Simulation summary

Task: estimate the HSE06+SOC result for hole transport in indium telluride In<sub>2</sub>Te<sub>3</sub> [I4<sub>1</sub>md, no. 109].
Answer: maximum S²σ/τ at 300 K for abs(S) ≥ 100 μV/K 2.6 ×10¹⁰ W/(m K² s) and maximum S²σ/τ at 600 K for abs(S) ≥ 100 μV/K 13 ×10¹⁰ W/(m K² s)

Task: estimate the r2SCAN+SOC result for conduction-band electrons in barium silver gallium fluoride BaAgGaF<sub>6</sub> [P312, no. 149].
Answer: peak thermoelectric power factor per relaxation time at 300 K 3.2 ×10¹⁰ W/(m K² s), peak thermoelectric power factor per relaxation time at 600 K 8.8 ×10¹⁰ W/(m K² s) and peak thermoelectric power factor per relaxation time at 900 K 16 ×10¹⁰ W/(m K² s)